Simulation summary

Compound; Case; Method; AlF₂ height at 9.11 fs relative to its initial position [Å]; AlF₂ height at 19.09 fs relative to its initial position [Å]; AlF₂ height at 30.23 fs relative to its initial position [Å]; AlF₂ height at 43.05 fs relative to its initial position [Å]; AlF₂ height at 57.64 fs relative to its initial position [Å]; AlF₂ height at 76.83 fs relative to its initial position [Å]
fluorinated α-Al2O3(0001), with 15.3 bridging F per nm², then modified (O replaced by 2 F: 1.5 per nm²); recoil ejection of AlF2 from the surface, 1.37 nm² cell, 0 K, one simulation of a 11.42 eV kick along the outward normal to the whole AlF₂ unit, which is anchored by 3 Al-F bonds and whose Al sits 1.10 Å below the top atom; r²SCAN molecular dynamics; 0.52; 1.03; 1.53; 2.02; 2.51; 3.06